Computed values

gaseous P(OH)⁻, doublet, anion of: hydroxophosphorus
functional: ωB97X-D3(BJ)
P–O separation: 1.736 angstrom